TiWAlC (P-6m2, No. 187), -1% [1-100] uniaxial strain by DFT (r2SCAN) => mean lateral strain ε_lat 0.243 %
PbZn4S3Se2 (Imm2, No. 44) by vdW-DF2 (remark: doubtful: it includes the strain energy of another functional's geometry) => ΔH_f -0.7 eV atom⁻¹
TiHfIn (P4/nmm, No. 129) by MACE-MPA-0 (machine-learned potential) => second-order elastic constant C44 11.14 GPa, Hill-averaged Poisson ratio 0.386
carbon dioxide (CO2) (P4_2/mnm, No. 136), at 2 GPa by MVS (remark: doubtful) => direction-averaged hole mass m_h (harmonic mean) 2.629 m0
cobalt phosphoselenide (CoPSe) (P2_1/c, No. 14), (100)-plane biaxial strain: -1.2% by TASK => computed electronic band gap 0.4 eV
BaSe2O (P-42_1m, No. 113) by DFT (r2SCAN) => ΔH_f -1.2 eV atom⁻¹
tantalum carbide (TaC) (P6_3/mmc, No. 194), starting from the NiAs-type structure by PET-MAD-S 1.6 (machine-learned potential) => bulk elastic modulus 244 GPa; vs experimental value: TaC (Fm-3m): bulk modulus = 330 GPa
W2MoSe6 (P-6m2) by optB88-vdW => direction-averaged hole mass m_h (harmonic mean) 0.948 m0
Mn7Ru (I4/mmm, No. 139), same cell size and shape as V7Ru by DFT (r2SCAN) => reflectivity at 589 nm 58.56 %, refractive index at 589 nm 2.195, optical extinction coefficient at a wavelength of 589 nm 3.314, refractive index at 193 nm 1.126, optical extinction coefficient at a wavelength of 193 nm 1.861
In6TaVO8 (Pmm2, No. 25) by DFT-PBEsol => volume 19 Å³ per atom
Ru2RhAl (P4/mmm) by DFT (r2SCAN) => ΔH_f -0.1 eV atom⁻¹
4H-gallium selenide, sheared by +1.2% between the [11-20] and [0001] axes by PET-OMAD-S+D3(BJ) (machine-learned potential) => strain energy 0.132 meV atom⁻¹, shear component of the stress tensor 0.152 GPa
Ti6RhPd (Pm-3, No. 200) by DFT (LDA) => volume 15 Å³ per atom
ScRh4In3 (Pmmm) by DFT-PBEsol => volume 16 Å³ per atom
Sc2Rh4ZnSn (R-3m, No. 166) by hybrid DFT (HSE06) => density of states N(E) averaged over approximately E_F ± 0.2 eV 0.120 states/eV per atom
Ag2GeS2Te (Cmc21), on the lattice of Ag2SnS2Te by TPSSh => computed smallest valence-to-conduction band gap at the same k-point 1.157 eV